Computed values

When a C atom (bonded to 2 F and 2 C; C-F 1.31 to 1.42 Å, C-C 1.57 Å) of intact adsorbed octafluorocyclobutane on clean β-Si3N4(0001) surface (surface coverage 0.67 nm⁻²) is calculated with PBEsol ΔSCF on r2SCAN+rVV10 geometries (remark: its lab check passed, but had no case like this; the surface is metastable, as it has a lower form; at best metastable, as a reacted form is lower; less sure, as electrons probably drifted into a level that the hole pulls down), the C 1s core ionization energy (relative to the vacuum level of the surface with no adsorbate, calibrated using one experimental peak) is 296.30 eV.
When a C atom (bonded to H and 2 C, and to 2 W of the surface) of intact adsorbed RuCp2 on bare W(110) slab (surface coverage 0.88 nm⁻²) is calculated with RPBE ΔSCF on r2SCAN+rVV10 geometries (remark: its lab check passed, but had no case like this; partly dissociated, with a bond stretched by over 18%), the EB(C 1s) (EF = 0, calibrated to one experimental line) is 284.46 eV.
When a C atom (in C7H9; bonded to 3 C, and to Ru of the surface) of the adsorbed product of the step Ru(EtCp)2 → Ru(EtCp)* + EtCp* on bare Ru(0001) slab (surface coverage 0.99 nm⁻²) is calculated with r2SCAN ΔSCF on r2SCAN+rVV10 geometries (remark: its lab check passed, but had no case like this; the product may have lower forms), the EB(C 1s) (EF = 0, calibrated to one experimental line) is 284.66 eV.
We ran PBEsol ΔSCF on r2SCAN+rVV10 geometries on a C atom (in C2H5; bonded to 3 H and C) of reacted AlEt3 (split into C4H10Al (on Ge) and C2H5 (on Ge)) on clean Ge(100)-p(2×2) with buckled dimers (surface coverage 0.78 nm⁻²) (remark: its lab check passed, but had no case like this; other products may be lower) and found that its C 1s core ionization energy (relative to the vacuum level of the surface with no adsorbate, calibrated using one experimental peak) is 289.21 eV.
We ran r2SCAN ΔSCF on r2SCAN+rVV10 geometries on a C atom (bonded to H and 2 C; C-C 1.37 to 1.44 Å) of intact adsorbed MgCp2 on dried a-SiO2 with strained, exposed Si atoms and 1.4 free OH groups per nm² (surface coverage 0.69 nm⁻²) (remark: its lab check passed, but had no case like this; one small patch, and a learned potential made the glass; the surface is metastable, as it has a lower form; partly dissociated, with a bond stretched by over 18%; at best metastable, as a reacted form is lower) and found that its C 1s core ionization energy (relative to the vacuum level of the surface with no adsorbate, calibrated using one experimental peak) is 291.28 eV.
We ran PBEsol ΔSCF on r2SCAN+rVV10 geometries on a C atom (bonded to 2 H and C, and to Zn of the surface) of intact adsorbed C2H4 on hydroxyl-terminated wurtzite ZnO(0001) with bridging OH at a surface density of 5.6 nm⁻² (surface coverage 0.92 nm⁻²) (remark: the slab has an unscreened polarization field; the slab's own field lowers the top's lines by roughly 0.2 eV against the substrate's; a bond of the surface opens) and found that its C 1s core ionization energy (relative to the vacuum level of the surface with no adsorbate, calibrated using one experimental peak) is 286.76 eV.
We ran PBEsol ΔSCF on r2SCAN+rVV10 geometries on a C atom (bonded to 3 H and C; one of 3 alike) of intact adsorbed AlEt3 on TaN(100) (cubic, clean, distorted) (surface coverage 0.65 nm⁻²) (remark: its lab check passed, but had no case like this; the thin slab distorts; the surface is metastable, as it has a lower form; the slab is probably too thin, so it may be 0.4 eV off) and found that its EB(C 1s) (EF = 0, calibrated to one experimental line) is 285.43 eV.
When a C atom (in C2H6Si; bonded to 3 H and Si; one of 2 alike) of the adsorbed product of the step SiMe3* → SiMe2* + Me* (earlier: SiMe3(NMe2) dissociates at its bond to NMe2) on bare Pt(111) slab (surface coverage 0.94 nm⁻²) is calculated with PBEsol ΔSCF on r2SCAN+rVV10 geometries (remark: its lab check passed, but had no case like this; the program warned about the relaxation's electronic state; the product may have lower forms), the EB(C 1s) (EF = 0, calibrated to one experimental line) is 283.49 eV.
When a C atom (in CH3; bonded to 3 H, and to O of the surface) of reacted AlMe2(OiPr) (split into C4H10AlO (on Cu and O) and CH3 (on O)) on clean Cu2O(111) surface (surface coverage 0.81 nm⁻²) is calculated with r2SCAN ΔSCF on r2SCAN+rVV10 geometries (remark: its lab check passed, but had no case like this; another termination may be more stable; the surface is metastable, as it has a lower form; includes a rearrangement of the slab; other products may be lower; less sure, as electrons probably drifted into a level that the hole pulls down), the C 1s core ionization energy (relative to the vacuum level of the surface with no adsorbate, calibrated using one experimental peak) is 291.41 eV.
When a C atom (in a molecule with no bond to the surface; bonded to 2 C and F; one of 2 alike) of intact adsorbed hexafluorobutadiene on amorphous Al2O3 with 7.2 OH groups/nm² (surface coverage 0.90 nm⁻²) is calculated with PBEsol ΔSCF on r2SCAN+rVV10 geometries (remark: its lab check passed, but had no case like this; one small patch, and a learned potential made the glass; the surface is metastable, as it has a lower form), the C 1s core ionization energy (relative to the vacuum level of the surface with no adsorbate, calibrated using one experimental peak) is 292.63 eV.
When a C atom (bonded to O and 2 C, and to Co of the surface) of intact adsorbed acetone on bare Co(0001) slab (surface coverage 1.19 nm⁻²) is calculated with PBEsol ΔSCF on r2SCAN+rVV10 geometries, the EB(C 1s) (EF = 0, calibrated to one experimental line) is 285.24 eV.
We ran r2SCAN ΔSCF on r2SCAN+rVV10 geometries on a C atom (in C5H7O2; bonded to H and 2 C) of reacted acetylacetone (enol) (split into C5H7O2 (on Ga) and H (on O)) on (010) β-Ga2O3 hydroxylated to 5.8 bridging and 5.8 terminal OH/nm² (surface coverage 0.73 nm⁻²) (remark: its lab check passed, but had no case like this; other products may be lower) and found that its C 1s core ionization energy (relative to the vacuum level of the surface with no adsorbate, calibrated using one experimental peak) is 289.44 eV.